- AlGa3P2As2 (space group Cm), uniaxial strain ε = +1.5% along [001]: PBE lowest optical phonon at the zone centre (negative if imaginary) 65.57 cm⁻¹
- Al3Cd (space group P-6m2): PBEsol lowest optical phonon at the zone centre (negative if imaginary) 57.76 cm⁻¹
- indium borate (space group Pmmn): MACE-MPA-0 (machine-learned potential) lowest optical phonon at the zone centre (negative if imaginary) 56.53 cm⁻¹
- Heusler SnCuRh2: PBE lowest optical phonon at the zone centre (negative if imaginary) 158.3 cm⁻¹
- ZrMoSe4 (space group P-6m2), +2% equibiaxial strain in (0001), other strain components zero: rev-vdW-DF2 lowest optical phonon at the zone centre (negative if imaginary) 19.09 cm⁻¹
- chalcopyrite zinc germanium arsenide, uniaxial strain ε = -3% along [001]: PBE lowest optical phonon at the zone centre (negative if imaginary) 64.73 cm⁻¹
- AlIrRuTi (space group P4mm), uniaxial strain ε = +2% along [110]: PET-OMat-S (machine-learned potential) lowest optical phonon at the zone centre (negative if imaginary) 130.2 cm⁻¹
- AgYSe2 (space group P3m1): SevenNet-l3i5 (machine-learned potential) lowest optical phonon at the zone centre (negative if imaginary) 32.43 cm⁻¹
- ZnHgSSe (space group R3m), uniaxial strain ∥ [0001]: -3.6%, transverse dimensions constant: PET-OMAD-S (machine-learned potential) lowest optical phonon at the zone centre (negative if imaginary) 25.52 cm⁻¹
- tetragonal BaTiO3 (space group P4mm), +2% biaxial strain in the (001) plane: rigid-ion Morse (force field) (remark: doubtful) lowest optical phonon at the zone centre (negative if imaginary) 185.5 cm⁻¹
- orthorhombic ruthenium diboride: PBE lowest optical phonon at the zone centre (negative if imaginary) 132.1 cm⁻¹
- wurtzite zinc sulfide (space group P63mc): revPBE+D3(BJ) lowest optical phonon at the zone centre (negative if imaginary) 63.92 cm⁻¹
- GeBiSbTe4, nanosheet, -2% equibiaxial in-plane strain: PBE lowest optical phonon at the zone centre (negative if imaginary) 27.69 cm⁻¹
- Sn2SSe (space group Pmm2), -1.5% uniaxial strain along [010]: PBE lowest optical phonon at the zone centre (negative if imaginary) -27.10 cm⁻¹
- zirconium diselenide (space group Fm-3m): MACE-MPA-0 (machine-learned potential) lowest optical phonon at the zone centre (negative if imaginary) 130.4 cm⁻¹
- SrAs2O6 (space group P-31m), at 8 GPa: PET-OMat-S (machine-learned potential) lowest optical phonon at the zone centre (negative if imaginary) 140.9 cm⁻¹
- wurtzite boron nitride, +0.8% (11-20) biaxial strain: PBEsol lowest optical phonon at the zone centre (negative if imaginary) 466.3 cm⁻¹, mean electronic relative permittivity 4.661, long-wavelength refractive index (mean over directions) 2.159; vs experiment: unstrained BN (4-coordinated): refractive index = 2.117 (at 589 nm); unstrained BN (cubic): electronic permittivity = 4.5 (polycrystal, 298 K, hot-pressed compact of crystallites, infrared reflectivity oscillator analysis)
- scandium tantalate (space group P21/c): SevenNet-l3i5 (machine-learned potential) lowest optical phonon at the zone centre (negative if imaginary) 81.33 cm⁻¹
- AgBa2Sb (space group Fm-3m), +3% equibiaxial strain in (001), other strain components zero: SevenNet-l3i5 (machine-learned potential) lowest optical phonon at the zone centre (negative if imaginary) 48.08 cm⁻¹
- titanium dioxide (space group Fd-3m): PBEsol (remark: doubtful) lowest optical phonon at the zone centre (negative if imaginary) 17.03 cm⁻¹
- In4SbP3 (space group P-43m), +1.6% biaxial strain in the (001) plane: PET-OMat-S (machine-learned potential) lowest optical phonon at the zone centre (negative if imaginary) 55.05 cm⁻¹
- rock-salt LaSb (space group Fm-3m), +1.5% biaxial strain in the (001) plane: r2SCAN lowest optical phonon at the zone centre (negative if imaginary) 104.0 cm⁻¹
- Mn3VO8 (space group C2/m): PET-OMat-S (machine-learned potential) lowest optical phonon at the zone centre (negative if imaginary) 108.3 cm⁻¹
- Al2NiTi (space group I4/mmm), uniaxial strain ∥ [001]: +4.5%, transverse dimensions constant: MEAM (force field) (remark: doubtful: it relaxed to a cell whose proportions differ from the given one's by over 8%) lowest optical phonon at the zone centre (negative if imaginary) 106.2 cm⁻¹
- MoWS2Se2 (space group P3m1), +2.4% equibiaxial strain in (0001), other strain components zero: GFN1-xTB (tight binding) lowest optical phonon at the zone centre (negative if imaginary) 18.72 cm⁻¹
- tungsten disulfide (space group P63/mmc), uniaxial strain ε = +4.5% along [1-100]: LDA+SOC lowest optical phonon at the zone centre (negative if imaginary) 26.07 cm⁻¹
- MoWO6 (space group P4mm), +0.75% (001) biaxial strain: PBE (remark: doubtful) lowest optical phonon at the zone centre (negative if imaginary) -391.5 cm⁻¹
- Ca3CdO4 (space group Cmmm), -1.5% uniaxial strain along [100], other dimensions held: PBEsol lowest optical phonon at the zone centre (negative if imaginary) 115.7 cm⁻¹, mean electronic relative permittivity 4.282, long-wavelength refractive index (mean over directions) 2.069
- SnSi5Ge6 (space group C2), +1% (010) biaxial strain: GFN1-xTB (tight binding) lowest optical phonon at the zone centre (negative if imaginary) 57.88 cm⁻¹
- Ni7Al2Ge2 (space group P-6m2): PET-OMat-S (machine-learned potential) lowest optical phonon at the zone centre (negative if imaginary) 28.14 cm⁻¹
- Al3GaY2N6 (space group P3m1): LDA lowest optical phonon at the zone centre (negative if imaginary) 75.52 cm⁻¹
- rock-salt sodium bromide, +2.4% (001) biaxial strain: r2SCAN+rVV10 lowest optical phonon at the zone centre (negative if imaginary) 102.1 cm⁻¹